First-principles data

Compound & Space group & Theory & Result \\
\hline
ordered Cu₃Ta₀.₅Nb₀.₅Te₄ & P4̄m2, #115 & r²SCAN+rVV10 & mean Bader basin volume (Cu) 15.9 Å³; mean Bader basin volume (Ta) 16.3 Å³; mean Bader basin volume (Nb) 15.8 Å³; mean Bader basin volume (Te) 35.4 Å³ \\
CaBi₂Se₄ & Cmcm, #63 & r²SCAN+rVV10 & theoretical least direct gap 1.11 eV; theoretical band gap with spin-orbit coupling 0.22 eV \\
K3InPa2Te6 & C2/m & r²SCAN+rVV10 & largest spin moment within a sphere 1.04 μB \\
HfPdGa & P6̄2c, #190 & DFT (r2SCAN) & bulk modulus 158 GPa \\
BiAlOsO₆ & P312, #149 & DFT (r2SCAN) & plasma frequency 1.18 eV; rms Fermi velocity 1.83 ×10⁵ m/s; resistivity times mean free path 68.3 ×10⁻¹⁶ Ω m²; lowest plasma frequency 0.99 eV; highest plasma frequency 1.48 eV; resistivity times mean free path along best axis 46.5 ×10⁻¹⁶ Ω m² \\
Sr₂Ag₂Al & C2/m, #12 & DFT (r2SCAN) & mean Bader charge (Sr) 1.30 e; mean Bader charge (Ag) -1.46 e; mean Bader charge (Al) 0.32 e \\
NaCu₄S₄ & P3̄m1, #164 & DFT (r2SCAN) & bulk modulus 66 GPa \\
Y₂MoSiO₈ & I4̄, #82 & DFT (r2SCAN) & mean electron effective mass 3.40 electron masses \\